Simulation summary

HSE06 run on θ-aluminum oxide in C2/m, monoclinic, F_{O}-F_{O} associate, charge -1, spin 1/2, on the O site with 3 Al at a mean 1.83 Å and the O site with 3 Al at a mean 1.79 Å, about C1 symmetry, nucleus: O with 4 Al at 1.79 to 2.04 Å, 3.08 Å from the atom with the most spin finished: p-orbital spin population in the atom's PAW sphere = 0.024 electrons
HSE06 run on monoclinic ZrO2 in P21/c, Si on Zr's site next to Si on Zr's site, charge +1, spin 1/2, about C1 symmetry, nucleus: O with 1 O at 2.13 Å and 3 Zr at 2.16 to 2.21 Å, with the most spin finished: p-orbital spin population in the atom's PAW sphere = 0.511 electrons
HSE06 run on alpha-gallium(III) nitride, K_{Ga} center, charge +1, spin 3/2, about Cs symmetry, nucleus: N with 4 Ga at 1.94 to 1.95 Å, 2.87 Å from the atom with the most spin, mean of 3 alike (remark: a state with opposed spins is lower; the ground state is unsure) finished: p-orbital spin population in the atom's PAW sphere = 0.035 electrons
HSE06 run on beta-gallium(III) oxide, Li_{Ga} center, charge 0, spin 1, on the Ga site with 4 O at a mean 1.84 Å, about C1 symmetry, nucleus: O with 1 Li at 1.97 Å and 2 Ga at 2.02 Å, with the most spin finished: p-orbital spin population in the atom's PAW sphere = 0.724 electrons
HSE06 run on quartz (silicon dioxide) in P3221, trigonal, S_{O}-Ga_{Si} associate, charge 0, spin 1/2, about C1 symmetry, nucleus: O with 1 Si at 1.59 Å and 1 Ga at 1.79 Å, 2.89 Å from the atom with the most spin finished: p-orbital spin population in the atom's PAW sphere = 0.039 electrons
HSE06 run on wurtzite aluminum nitride, Zn_{Al}-Mg_{Al} associate, charge -1, spin 1/2, about Cs symmetry, nucleus: N with 3 Al at 1.85 to 1.88 Å and 1 Zn at 1.99 Å, 3.2 Å from the atom with the most spin, mean of 2 alike finished: p-orbital spin population in the atom's PAW sphere = 0.048 electrons
HSE06 run on HZO in Pc, monoclinic, Ag_{Hf} center, polar orthorhombic phase, Hf and Zr in alternate (001) planes, charge 0, spin 1/2, about C1 symmetry, nucleus: O with 1 Ag at 2.06 Å, 2 Zr at 2.15 to 2.31 Å and 1 Hf at 2.19 Å, 2.64 Å from the atom with the most spin finished: p-orbital spin population in the atom's PAW sphere = 0.014 electrons
HSE06 run on monoclinic hafnia, Sc_{Hf}-F_{O} associate, charge +1, spin 1/2, on the O site with 3 Hf at a mean 2.08 Å, about C1 symmetry, nucleus: O with 3 Hf at 2.04 to 2.19 Å, 2.69 Å from the atom with the most spin finished: p-orbital spin population in the atom's PAW sphere = 0.058 electrons
HSE06 run on bixbyite In2O3 in Ia-3, Be on In's site, charge +1, spin 1, on the In site with 6 O at a mean 2.19 Å, about C1 symmetry, nucleus: O with 4 In at 2.16 to 2.29 Å, 2.62 Å from the atom with the most spin (remark: a lower, rearranged state exists) finished: p-orbital spin population in the atom's PAW sphere = 0.089 electrons
HSE06 run on h-boron nitride in P63/mmc, hexagonal, C_{B}-Be_{B} associate, at the measured lattice, charge -1, spin 1/2, about Cs symmetry, nucleus: N with 1 C at 1.42 Å and 2 B at 1.44 to 1.48 Å, 1.42 Å from the atom with the most spin finished: p-orbital spin population in the atom's PAW sphere = -0.014 electrons
HSE06 run on IGZO in P2/m, monoclinic, Rh_{Ga} center, Ga and Zn ordered in rows, charge 0, spin 1, about Cs symmetry, nucleus: O with 1 Ga at 1.87 Å, 2 Zn at 1.97 to 2.25 Å and 1 Rh at 2.05 Å, 2.05 Å from the atom with the most spin, mean of 2 alike finished: p-orbital spin population in the atom's PAW sphere = 0.104 electrons
HSE06 run on β-Si3N4 in P63/m, vanadium (V, which isn't a vacancy) on Si's site, charge -2, spin 3/2, about Cs symmetry, nucleus: N with 2 Si at 1.63 to 1.65 Å and 1 V at 1.98 Å, 1.98 Å from the atom with the most spin, mean of 2 alike finished: p-orbital spin population in the atom's PAW sphere = -0.005 electrons
HSE06 run on hafnium orthosilicate in I41/amd, tetragonal, V_{O}-La_{Hf} associate, charge -2, spin 1/2, about Cs symmetry, nucleus: O with 1 Si at 1.72 Å and 2 Hf at 2.07 to 2.19 Å, 4.34 Å from the atom with the most spin, mean of 2 alike finished: p-orbital spin population in the atom's PAW sphere = 0.009 electrons
HSE06 run on cubic yttria in Ia-3, cubic, Al_{Y}-Al_{Y} associate, charge +1, spin 1/2, on the Y site with 6 O at a mean 2.28 Å and the Y site with 6 O at a mean 2.28 Å, about C1 symmetry, nucleus: O with 1 Al at 1.97 Å and 2 Y at 2.50 to 2.52 Å, with the most spin (remark: a lower, rearranged state exists) finished: p-orbital spin population in the atom's PAW sphere = 0.671 electrons
HSE06 run on rutile titania, Co_{Ti} center, charge -2, spin 3/2, about D2h symmetry, nucleus: O with 2 Ti at 1.87 to 1.88 Å and 1 Co at 2.05 Å, 2.05 Å from the atom with the most spin, mean of 2 alike finished: p-orbital spin population in the atom's PAW sphere = 0.013 electrons
HSE06 run on tetragonal germania, V_{O}-N_{O} associate, charge 0, spin 1/2, about C2v symmetry, nucleus: N with 3 Ge at 1.80 to 1.88 Å, part of the defect, 4.37 Å from the atom with the most spin (remark: this charge is never the stable one) finished: p-orbital spin population in the atom's PAW sphere = 0.043 electrons
HSE06 run on rutile stannic oxide, Ru_{Sn} center, charge 0, spin 1, about D2h symmetry, nucleus: O with 1 Ru at 1.99 Å and 2 Sn at 2.10 Å, 1.99 Å from the atom with the most spin, mean of 2 alike finished: p-orbital spin population in the atom's PAW sphere = 0.054 electrons
HSE06 run on disilicon dinitride oxide in Cmc21, orthorhombic, P_{Si}-C_{N} associate, charge +1, spin 1/2, about C1 symmetry, nucleus: O with 2 Si at 1.62 to 1.63 Å, 2.82 Å from the atom with the most spin finished: p-orbital spin population in the atom's PAW sphere = 0.016 electrons
HSE06 run on wurtzite zinc(II) oxide in P63mc, hexagonal, Mg_{Zn}-Cu_{Zn} associate, charge 0, spin 1/2, about C1 symmetry, nucleus: O with 3 Zn at 1.96 to 1.97 Å and 1 Cu at 1.99 Å, 1.99 Å from the atom with the most spin finished: p-orbital spin population in the atom's PAW sphere = 0.024 electrons